Calculated properties

With DFT-r2SCAN, we obtain for an O DB back-bonded to one Si near SiO₂/Si(001), structure model 4 (7.4 Å into the amorphous SiO₂ from interface 1, EF at the VBM of Si, vs. H₂ molecules) (remark: one site in one model; not checked against measurements) a defect formation energy with the hydrogen-passivated site as the starting structure, charge -1 of 2.88 eV.

With DFT-r2SCAN, we obtain for a Si dangling bond back-bonded to three Si atoms near the HfSiO₄/Si(001) interface (0.7 Å into the Si from interface 1, the upper (001) face of Si against HfSiO4, Fermi level at the VBM of Si, against H2 molecules) (remark: one site in one model; not checked against measurements) a defect formation energy with the hydrogen-passivated site as the starting structure, charge +1 of 1.25 eV, a defect formation energy with the hydrogen-passivated site as the starting structure, charge 0 of 1.09 eV and a defect formation energy with the hydrogen-passivated site as the starting structure, charge -1 of 1.77 eV.

With DFT-r2SCAN, we obtain for a threefold-coordinated C atom with one dangling bond and three Si neighbours, near the interface between SiO₂ and the polar (0001) and (000-1) faces of 4H-SiC (model no. 3) (0.9 Å into the 4H-SiC from interface 2, the C face, (000-1), of 4H-SiC against SiO2, Fermi level at the VBM of 4H-SiC, against H2 molecules) (remark: one site in one model; not checked against measurements) a defect formation energy with the hydrogen-passivated site as the starting structure, charge 0 of 2.07 eV and a defect formation energy with the hydrogen-passivated site as the starting structure, charge -1 of 3.39 eV.

Calculations on a Si₂O≡Si• centre near the interface of SiO₂ on Si₀.₇₅Ge₀.₂₅(001) pseudomorphically strained to Si (0.8 Å into the Si0.75Ge0.25 from interface 2, Fermi level at the VBM of Si0.75Ge0.25, against H2 molecules) with DFT-HSE06 (remark: one site in one model; not checked against measurements) yield a defect formation energy with the hydrogen-passivated site as the starting structure, charge +1 of 0.75 eV, a defect formation energy with the hydrogen-passivated site as the starting structure, charge 0 of 1.06 eV and a defect formation energy with the hydrogen-passivated site as the starting structure, charge -1 of 2.12 eV.

With DFT-r2SCAN, we obtain for a Ge dangling bond back-bonded to three O atoms near the GeO₂/Ge(001) interface (3.6 Å into the amorphous GeO₂ from interface 2, EF at the VBM of Ge, vs. H₂ molecules) (remark: one site in one model; not checked against measurements) a defect formation energy with the hydrogen-passivated site as the starting structure, charge 0 of 1.20 eV and a defect formation energy with the hydrogen-passivated site as the starting structure, charge -1 of 1.54 eV.